DFT results

α-cristobalite SiO2(101) surface with 4.9 single silanol groups per nm², band of the Si-O stretch of OH bonded to Si (the higher in wavenumber of 2 such; 3 modes per cell) at the reacting site after the step O-SiMe3* + Sn(NMe2)4 → O-Sn(NMe2)3* + SiMe3(NMe2) (earlier: SiMe3(NMe2) binds at O-H and loses NMe2 as HNMe2), 1.6 nm² cell by GGA-PBEsol (remark: not checked against measurements; the product may have lower forms; rough, from few k-points) => IR intensity per cell summed over both in-plane directions 150 km/mol
clean Si(001)-2×1, band of the Ge-H stretch of GeH bonded to Ge and two Si (one mode per cell) at the reacting site after the step Ge2H6(g) → Ge2H5* + H* (at the two atoms of one dimer (bare Ge and bare Ge)), 2.4 nm² cell by GGA-PBEsol (remark: not checked against measurements; the product may have lower forms; rough, from few k-points) => IR intensity per cell summed over both in-plane directions 13 km/mol
β-Si3N4(0001) with no adsorbed species, band of the C-C stretch of CH3 bonded to C (mixed with the N-C stretch of CH2 bonded to C and N; the 3rd highest in wavenumber of 3 such; one mode per cell) at the reacting site after the step Hf(NEtMe)4 → Hf(NEtMe)3* + NEtMe*, 1.5 nm² cell by GGA-PBEsol (remark: not checked against measurements; the product may have lower forms; rough, from few k-points) => IR intensity per cell summed over both in-plane directions 69 km/mol